First-principles data

SnGe2CSi8 in #8 / DFT-PBE / mean Ge–neighbor distance (4 nearest neighbors): 2.437 Å / mean C–neighbor distance (4 nearest neighbors): 2.117 Å
Si3SnGe2 in #8 / DFT-PBEsol / mean Ge–neighbor distance (4 nearest neighbors): 2.467 Å / mean Sn–neighbor distance (4 nearest neighbors): 2.562 Å
ordered ZnSn0.5Si0.25Ge0.25N2 in #1 / DFT-r2SCAN / mean Ge–neighbor distance (4 nearest neighbors): 1.862 Å
GeSi2N4 in #6 / DFT-PBE / mean Ge–neighbor distance (4 nearest neighbors): 1.837 Å
GeC3Si6 in #8 / DFT-PBEsol / mean Ge–neighbor distance (4 nearest neighbors): 2.142 Å / mean C–neighbor distance (4 nearest neighbors): 1.908 Å
InScSiGeO7 in #1 / DFT-PBE (remark: doubtful) / mean Ge–neighbor distance (4 nearest neighbors): 1.764 Å
GeSn2N4 in P21/m / DFT-PBEsol / mean Ge–neighbor distance (4 nearest neighbors): 1.871 Å
Sn2SiGeO8 in P1 / DFT-PBEsol / mean Ge–neighbor distance (4 nearest neighbors): 1.767 Å
ordered Sn0.25Si0.5Ge0.25 in #42 / DFT-PBEsol / mean Ge–neighbor distance (4 nearest neighbors): 2.506 Å
Si2GeC in Cm / DFT-PBEsol / mean Ge–neighbor distance (4 nearest neighbors): 2.314 Å / mean C–neighbor distance (4 nearest neighbors): 1.985 Å
InScGe2O7 in #5 / DFT-PBE / mean Ge–neighbor distance (4 nearest neighbors): 1.773 Å
ordered Sn0.6Si0.35Ge0.05 in #6 / DFT-r2SCAN / mean Ge–neighbor distance (4 nearest neighbors): 2.593 Å / mean Si–neighbor distance (4 nearest neighbors): 2.601 Å
Ti2GeO6 in #21 / DFT-r2SCAN / mean Ge–neighbor distance (4 nearest neighbors): 1.739 Å
TiGe2O6 in #5 / DFT-PBE / mean Ge–neighbor distance (4 nearest neighbors): 1.766 Å / mean Ti–neighbor distance (4 nearest neighbors): 1.821 Å
SnGeSi4O12 in #5 / DFT-PBEsol / mean Ge–neighbor distance (4 nearest neighbors): 1.741 Å / mean Sn–neighbor distance (4 nearest neighbors): 1.939 Å
TiGeSi2O8 in #5 / DFT-r2SCAN / mean Ge–neighbor distance (4 nearest neighbors): 1.735 Å / mean Ti–neighbor distance (4 nearest neighbors): 1.803 Å